## amorphous InGaZnO4, O atom (bonded to 1 In and 2 Ga; 2.89 Å from the defect) at an O vacancy (charge +2; the missing O was bonded to 3 In and 1 Ga; nearest metals In at 2.2 Å, Ga at 2.2 Å, In at 2.4 Å, In at 2.9 Å and Zn at 3.5 Å)
HSE06 on r2SCAN geometries results
remark: such values missed their lab check; a learned potential made the glass
quadrupole coupling C_Q of ¹⁷O: 6.79 MHz